DFT results

WMoO6 in R3 was studied in r2SCAN, where its bulk modulus B0 equals 37 GPa.

Within r2SCAN, SnPb₃Al₂Zr₈MgN₄ in #6 is found to have a bulk modulus B0 of 100 GPa.

Within r2SCAN+rVV10, Ga₂Sr₂Ge₂O in #194 is found to have an atomic volume of 21.4 Å³ per atom.

Within r2SCAN, Sr6Mg13Sb13 in P-3 is found to have a ΔEf of -0.88 eV per atom.

The (001) surface of Li2As7Te12 in Cm was studied in r2SCAN, where its surface energy γ equals 0.07 J/m^2.

Within LDA, Fe₄BP₂ in #140 (compare: mixture) is found to have a V0 (LDA) of 9.80 Å³ per atom, an E_form calculated within the LDA of -0.462 eV per atom and a largest atomic magnetic moment in the local density approximation of 0.44 Bohr magnetons.

Within r2SCAN, TaO₅P in #62 is found to have a ΔEf of -2.81 eV per atom.

Within r2SCAN+rVV10, the (011) surface of GdFeIn12Se21 in P1 is found to have a surface energy γ of 0.43 J/m^2.

Hf₇C₅Bi₄ in #164 was studied in r2SCAN, where its calculated density equals 11.89 g cm⁻³, its signed distance to the hull of all other phases (positive above) equals -29 meV/atom, its cohesive energy of the solid equals 6.56 eV per atom and its DOS at EF equals 0.20 per eV per atom.

Within r2SCAN+rVV10, InScS₂(0001) in #166 is found to have a surface energy γ of 0.21 J/m^2.

Within r2SCAN, PbGeWO₅ in #12 is found to have a calculated density of 6.42 g cm⁻³ and a cohesive energy of the solid of 5.37 eV per atom.

WTa₈N₉ in #160 was studied in r2SCAN, where its ΔEf equals -1.22 eV per atom.

Within r2SCANh, antiperovskite SnCa₃O is found to have a theoretical bandgap energy of 0.49 eV.

Within r2SCAN, Pd₂Tl₂O₇ in #227 is found to have a calculated density of 9.36 g cm⁻³ and a cohesive energy of the solid of 3.66 eV per atom.

Within r2SCAN, Mn₂As₂O₇ in #15 is found to have a magnetic moment per atom of 0.00 μ_B/atom.

Within r2SCAN, WZr₁₅O₉N₁₆(011̄2) in #146 is found to have a surface energy γ of 1.99 J/m^2.

Ti₁₆Ge₈O₄₇Te in #1 was studied in HSE06, where its ΔEf equals -2.61 eV per atom.

Within r2SCAN+rVV10, Mo₆MgCaS₈ in #1 is found to have a magnetic moment per atom of 0.00 μ_B/atom.

Within r2SCAN, La₃AsS₂ in #139 is found to have a theoretical bandgap energy of 0.00 eV.

Within r2SCAN, AlWGe(112̄2) in #153 is found to have a surface energy γ of 2.13 J/m^2.

Within HSE06, RbKTiO₄ in #9 is found to have a theoretical bandgap energy of 4.94 eV.

Within r2SCAN, In₁₉As₁₄Te₇ in #157 is found to have a magnetic moment per atom of 0.00 μ_B/atom.

Bi₂C₃O₉ in #167 was studied in HSE06, where its magnetic moment per atom equals 0.00 μ_B/atom.

Within r2SCAN, WSrO₄ in #125 is found to have a ΔEf of -2.84 eV per atom. When WSrO4 (I41/a) is measured, the formation enthalpy is -393 kcal/mol (298 K).